Formula & Symmetry & experiment & Method & Result \\
\hline
orthorhombic CaNdAlO4 & No. 63 & CaNdAlO4 (K2NiF4 type, I4/mmm): density 5.52 g/cm³ & r²SCAN & calculated density 5.57 g/cc; energy relative to competing phases 18 meV atom⁻¹ \\
rhombohedral Ba2LaN2 & No. 166 & - & r²SCAN+rVV10 & calculated density 5.40 g/cc; energy relative to competing phases 19 meV atom⁻¹; atomisation energy per atom 4.66 eV atom⁻¹; electronic DOS g(E_F) 0.43 per eV per atom \\
monoclinic CoRuSi2 & No. 4 & - & r²SCAN & calculated density 7.47 g/cc; energy relative to competing phases 15 meV atom⁻¹; atomisation energy per atom 5.64 eV atom⁻¹ \\
tetragonal Na2Pd5AlI2Br2 & No. 139 & - & r²SCAN+rVV10 & calculated density 6.20 g/cc; atomisation energy per atom 3.69 eV atom⁻¹; electronic DOS g(E_F) 0.148 per eV per atom \\